First-principles data

When a Ga atom (bonded to 4 O; 3.95 Å from the defect) at an O vacancy (charge +2; the missing O was bonded to 2 In and 2 Zn; nearest metals In at 2.2 Å, Zn at 2.2 Å, Zn at 2.2 Å, In at 2.3 Å and Zn at 3.6 Å) in amorphous In-Ga-Zn oxide (In:Ga:Zn = 5:1:6) is calculated with DFT-r2SCAN (remark: such values missed their lab check; a learned potential made the glass; includes a lasting rearrangement of the glass), the ⁷¹Ga quadrupolar coupling constant C_Q is 19.5 MHz and the quadrupolar asymmetry parameter ηQ is 0.48.
When a Ga atom (bonded to 4 O at 1.79 to 1.86 Å) in InGaZnO4 (amorphous) (defect-free, melt-quenched sample 8) is calculated with LAK on r²SCAN geometries (remark: such values missed their lab check; a learned potential made the glass), the ⁷¹Ga quadrupolar coupling constant C_Q is -12.2 MHz.
We ran LAK on r²SCAN geometries on a Ga atom (bonded to 4 O; 3.46 Å from the defect) at interstitial H (charge +1; as a hydroxyl; nearest metals Ga at 2.4 Å, Ga at 2.5 Å, Ga at 2.5 Å, Ga at 2.7 Å and In at 3.2 Å) in amorphous 1:3:2 indium-gallium-zinc oxide (remark: such values missed their lab check; a learned potential made the glass) and found that its ⁷¹Ga quadrupolar coupling constant C_Q is 15.0 MHz.
When a Ga atom (bonded to 4 O; 3.38 Å from the defect) at interstitial H (charge -1; as a hydroxyl; nearest metals In at 2.6 Å, In at 2.7 Å, In at 3.0 Å, Zn at 3.0 Å and In at 3.2 Å) in amorphous In-Ga-Zn oxide (In:Ga:Zn = 4:2:3) is calculated with LAK on r²SCAN geometries (remark: such values missed their lab check; a learned potential made the glass; metals trap two of the electrons, and in HSE06 such forms are almost never as stable as charge +1), the ⁷¹Ga quadrupolar coupling constant C_Q is 6.6 MHz.
When a Ga atom (bonded to 5 O; 3.57 Å from the defect) at an O vacancy holding one H (charge -1; as H on metal; the missing O was bonded to 3 Ga; nearest metals Ga at 1.5 Å, Ga at 1.7 Å, Ga at 1.9 Å, Ga at 3.3 Å and Ga at 3.5 Å) in amorphous Ga-Zn oxide (Ga:Zn = 5:1) is calculated with LAK on r²SCAN geometries (remark: such values missed their lab check; a learned potential made the glass; metals trap two of the electrons, and in HSE06 such forms are almost never as stable as charge +1), the ⁷¹Ga quadrupolar coupling constant C_Q is -22.4 MHz.
When a Ga atom (bonded to 4 O; 3.27 Å from the defect) at interstitial H (charge -1; as a hydroxyl; nearest metals Ga at 2.3 Å, Ga at 2.5 Å, Ga at 2.6 Å, Ga at 2.9 Å and Ga at 3.2 Å) in Ga2O3 (amorphous) is calculated with HSE06 on r²SCAN geometries (remark: such values missed their lab check; a learned potential made the glass; metals trap two of the electrons, and in HSE06 such forms are almost never as stable as charge +1; includes a lasting rearrangement of the glass), the ⁷¹Ga quadrupolar coupling constant C_Q is 22.4 MHz.
When a Ga atom (bonded to 4 O at 1.80 to 1.90 Å) in amorphous In-Ga-Zn oxide (In:Ga:Zn = 3:1:2) (defect-free, quenched sample 3) is calculated with DFT-r2SCAN (remark: such values missed their lab check; a learned potential made the glass), the ⁷¹Ga quadrupolar coupling constant C_Q is -16.2 MHz and the quadrupolar asymmetry parameter ηQ is 0.20.
When a Ga atom (neighbours O at 1.81, 1.86, 1.87 and 2.00 Å; nearest metal Ga at 2.88 Å; 2.45 Å from the defect) at an O vacancy (charge +2; the missing O was bonded to 1 In and 2 Ga; nearest metals Ga at 2.4 Å, In at 2.5 Å, Ga at 2.9 Å, Ga at 2.9 Å and Ga at 3.3 Å) in amorphous 1:4:1 indium-gallium-zinc oxide is calculated with DFT-r2SCAN (remark: such values missed their lab check; a learned potential made the glass), the ⁷¹Ga quadrupolar coupling constant C_Q is 52.0 MHz and the quadrupolar asymmetry parameter ηQ is 0.46.